Computed values

Compound & Space group & System & Theory & Result \\
\hline
Ag-Al compound AgAl4 & I4/mmm & at the lattice parameters of CuAl4 & PBEsol & D(E) averaged from about 0.2 eV below to about 0.2 eV above E_F 0.309 states/eV per atom \\
Hf-Au-Al compound HfAuAl & P-6m2 & - & PBEsol & D(E) averaged from about 0.2 eV below to about 0.2 eV above E_F 0.515 states/eV per atom; mean Fermi velocity ⟨v_F⟩ 4.845 10⁵ m/s; shear modulus (VRH average) 72.33 GPa; E_Hill 186.2 GPa; elastic constant C11 266.3 GPa; elastic constant C12 111.7 GPa \\
BaCu2InS4 (barium copper indium sulfide) & I-42m & - & PBEsol & D(E) averaged from about 0.2 eV below to about 0.2 eV above E_F 0.389 states/eV per atom; shear modulus (VRH average) 22.11 GPa; E_Hill 59.33 GPa; elastic constant C11 114.2 GPa; elastic constant C12 72.34 GPa; elastic constant C13 42.04 GPa \\
Au2AgGa & P4/mmm & on the lattice of Pd2AgGa & HSE06 & D(E) averaged from about 0.2 eV below to about 0.2 eV above E_F 0.222 states/eV per atom; mean Fermi velocity ⟨v_F⟩ 12.86 10⁵ m/s \\
Cu2Ag & Cmcm & on the lattice of Cu2In & HSE06 & D(E) averaged from about 0.2 eV below to about 0.2 eV above E_F 0.237 states/eV per atom \\
Rh-Ru-Al compound RhRu2Al3 & P4/mmm & - & PBEsol & D(E) averaged from about 0.2 eV below to about 0.2 eV above E_F 0.608 states/eV per atom; isotropically averaged Drude plasma energy 6.303 eV; intraband plasma energy for polarisation parallel to the basal plane 6.588 eV; c-axis Drude plasma frequency 5.689 eV; ⟨ρλ⟩ (orientational average) 7.999 10⁻¹⁶ Ω m²; basal-plane resistivity scaling figure of merit (ρ_0λ) 7.247 10⁻¹⁶ Ω m² \\
Hf-Mn compound Hf2Mn & I4/mmm & - & mBEEF & D(E) averaged from about 0.2 eV below to about 0.2 eV above E_F 1.035 states/eV per atom; mean Fermi velocity ⟨v_F⟩ 3.250 10⁵ m/s \\
W-Mo-Cr compound WMo2Cr & P4/mmm & - & SCAN & D(E) averaged from about 0.2 eV below to about 0.2 eV above E_F 0.494 states/eV per atom; mean Fermi velocity ⟨v_F⟩ 4.623 10⁵ m/s \\
Ti-Ga compound Ti2Ga & P-62m & - & LDA & D(E) averaged from about 0.2 eV below to about 0.2 eV above E_F 0.801 states/eV per atom \\
Ca-Mg compound Ca4Mg & I4/m & - & r²SCAN & D(E) averaged from about 0.2 eV below to about 0.2 eV above E_F 1.073 states/eV per atom \\
Ti-Mo compound Ti2Mo & Cmcm & - & HSEsol+SOC & D(E) averaged from about 0.2 eV below to about 0.2 eV above E_F 0.769 states/eV per atom \\
Cd2ScGe (cadmium scandium germanide) & P4/mmm & at the lattice parameters of Mg2ScGe & PBEsol & D(E) averaged from about 0.2 eV below to about 0.2 eV above E_F 0.350 states/eV per atom; isotropically averaged Drude plasma energy 5.544 eV; intraband plasma energy for polarisation parallel to the basal plane 5.770 eV; c-axis Drude plasma frequency 5.063 eV; ⟨ρλ⟩ (orientational average) 13.88 10⁻¹⁶ Ω m²; basal-plane resistivity scaling figure of merit (ρ_0λ) 12.95 10⁻¹⁶ Ω m² \\
Y6InSnC2 (yttrium indium tin carbide) & Fm-3m & at the lattice parameters of Y6SnGeC2 & PBEsol & D(E) averaged from about 0.2 eV below to about 0.2 eV above E_F 0.300 states/eV per atom \\
K & Im-3m & -2% biaxial strain in the (001) plane & r2SCAN+rVV10 & D(E) averaged from about 0.2 eV below to about 0.2 eV above E_F 0.698 states/eV per atom; mean Fermi velocity ⟨v_F⟩ 8.909 10⁵ m/s; strain energy per atom 0.673 meV atom⁻¹; mean in-plane stress (negative in compression) -0.052 GPa \\
NbCo2 & Immm & - & PBEsol & D(E) averaged from about 0.2 eV below to about 0.2 eV above E_F 1.346 states/eV per atom; mean Fermi velocity ⟨v_F⟩ 2.438 10⁵ m/s; near-E_F spin polarization -40.48 %; maximum local spin moment 0.871 Bohr magnetons \\
In-Sn-Pb compound In2SnPb & I-4m2 & - & PBEsol+D3(BJ) & D(E) averaged from about 0.2 eV below to about 0.2 eV above E_F 0.543 states/eV per atom \\
VNb2CN2 & Amm2 & - & HSE06 & D(E) averaged from about 0.2 eV below to about 0.2 eV above E_F 0.368 states/eV per atom \\
Ag-Pd-Ni compound Ag3PdNi & P2/m & P = 16 GPa & PBEsol & D(E) averaged from about 0.2 eV below to about 0.2 eV above E_F 0.516 states/eV per atom \\
Cu-Al compound CuAl7 & Fmmm & at the lattice parameters of AgAl7 & r2SCAN+SOC & D(E) averaged from about 0.2 eV below to about 0.2 eV above E_F 0.335 states/eV per atom \\
Ta3InB & Pm-3m & - & r2SCAN+SOC & D(E) averaged from about 0.2 eV below to about 0.2 eV above E_F 0.916 states/eV per atom \\
AlB2-type TiB2 & - & ε_biax = +2.4% in the (10-10) plane, all other strains zero & rSCAN & D(E) averaged from about 0.2 eV below to about 0.2 eV above E_F 0.141 states/eV per atom; strain energy per atom 20.29 meV atom⁻¹; mean in-plane stress (negative in compression) 15.19 GPa \\
NiSiP & F-43m & - & HSE06 & D(E) averaged from about 0.2 eV below to about 0.2 eV above E_F 0.380 states/eV per atom; mean Fermi velocity ⟨v_F⟩ 7.980 10⁵ m/s \\
Ca-Cu-Ga compound Ca2Cu3Ga & Cm & - & BEEF-vdW & D(E) averaged from about 0.2 eV below to about 0.2 eV above E_F 0.568 states/eV per atom \\
Ti-In-Bi compound Ti6InBi & P-6m2 & - & r2SCAN+SOC & D(E) averaged from about 0.2 eV below to about 0.2 eV above E_F 1.120 states/eV per atom \\